Compound & Space group & Case & Theory & Result \\
\hline
aurostibite (AuSb$_2$) & - & (100) slab, slab: large & BEEF-vdW, on RPBE's structures & COOH adsorption energy (BEEF-vdW) -0.04 eV; HCOO adsorption energy (BEEF-vdW) -0.60 eV; BEEF-vdW adsorption energy difference (COOH minus HCOO) 0.56 eV \\
Ag & Fm$\bar{3}$m, no. 225 & (111) slab & BEEF-vdW, on RPBE's structures & COOH adsorption energy (BEEF-vdW) 0.22 eV; BEEF-vdW adsorption energy difference (COOH minus HCOO) 0.91 eV; HCOO adsorption energy (BEEF-vdW) -0.69 eV \\